DFT results

Calculations on the hafnium zirconium oxide HfZr<sub>2</sub>O<sub>6</sub> [Pbca] with r²SCAN yield a computed band gap of 4.35 eV.

With r²SCAN, we obtain for the (105) surface plane of NbTc<sub>2</sub> intermetallic [I4/mmm] a work function Φ of 4.15 eV.

With r2SCAN with spin-orbit coupling, self-consistent, we obtain for the lanthanum manganese nitride La<sub>3</sub>Mn<sub>2</sub>N<sub>5</sub> [Immm] a MCA constant K from self-consistent r2SCAN calculations of 1.11 MJ/m³ and a MAE per magnetic atom (r2SCAN, self-consistent) of 0.508 meV.

With r²SCAN, we obtain for RuIrO3 [Pm] an enthalpy of formation of -0.94 eV per atom.

Calculations on ScTi<sub>2</sub>C<sub>2</sub>N [P3m1] with r²SCAN yield an enthalpy of formation of -1.27 eV per atom.

With r²SCAN, we obtain for the (20-23) surface plane of Ta<sub>5</sub>CN<sub>4</sub> [P-6m2] a specific surface energy of 3.00 J/m^2.

Calculations on GaMo3O6 [R-3m] with r²SCAN yield a magnetic moment per atom of 0.00 Bohr magnetons per atom.

With r²SCAN, we obtain for Er<sub>4</sub>MgMn intermetallic [F-43m] a K<sub>0</sub> of 46 GPa.

Calculations on (CH<sub>3</sub>F)<sub>2</sub>(Cl<sub>2</sub>) [C2/m] with rev-vdW-DF2 yield a cell volume per atom of 13.4 A^3/atom.

With r²SCAN, we obtain for the terbium titanium vanadium nitride TbTiVN<sub>4</sub> [Pnma] an enthalpy of formation of -1.43 eV per atom.

With HSE06, we obtain for the radium lanthanum niobium oxide Ra<sub>2</sub>LaNbO<sub>6</sub> [C2/m] (spin-unpolarized) a cell volume per atom of 16.6 A^3/atom.

Calculations on Fe2Ga3Al5 [Cm] with r²SCAN yield a calculated density of 5.07 g/cm^3, a formation energy with respect to competing phases of 53 meV atom⁻¹, an atomization energy per atom of 3.69 eV per atom and a DOS at the Fermi level of 0.29 per eV per atom.